We ran DFT-PBEsol on a single Zn adatom at a close-packed step on vicinal Cu(100) (remark: the same calculation in r2SCAN+rVV10 missed its lab check on barriers) and found that its activation energy for adatom hopping on the upper terrace is 0.413 eV, its diffusion barrier for hopping along the lower step edge is 0.303 eV, its downhill hopping barrier across the step, from the upper edge is 0.500 eV, its ESB for a descending hop (descent transition state relative to terrace transition state) is 0.173 eV, its interlayer diffusion barrier by the exchange (push-out) mechanism, from the upper step edge is 0.622 eV and its ES barrier for descent by exchange, E_saddle(step) − E_saddle(terrace) is 0.294 eV. We ran r²SCAN+rVV10 on a single Ti adatom at a square-microfacet (A-type) step on the Pd(111) surface (remark: this method missed its lab check on barriers; the adatom is metastable, as it's lower once it enters or rearranges the surface; the slab's magnetism may be an artefact) and found that its activation energy for adatom hopping on the upper terrace is 0.091 eV, its diffusion barrier for hopping along the lower step edge is 0.652 eV, its downhill hopping barrier across the step, from the upper edge is 1.271 eV, its ESB for a descending hop (descent transition state relative to terrace transition state) is 1.180 eV, its interlayer diffusion barrier by the exchange (push-out) mechanism, from the upper step edge is 0.269 eV and its ES barrier for descent by exchange, E_saddle(step) − E_saddle(terrace) is 0.178 eV. We ran r²SCAN+rVV10 on an isolated Zn atom adsorbed at the B-type ledge of Au(111) (triangular microfacet geometry) (remark: this method missed its lab check on barriers) and found that its activation energy for adatom hopping on the upper terrace is 0.120 eV, its diffusion barrier for hopping along the lower step edge is 0.136 eV, its downhill hopping barrier across the step, from the upper edge is 0.158 eV, its ESB for a descending hop (descent transition state relative to terrace transition state) is -0.034 eV, its interlayer diffusion barrier by the exchange (push-out) mechanism, from the upper step edge is 0.108 eV and its ES barrier for descent by exchange, E_saddle(step) − E_saddle(terrace) is -0.084 eV.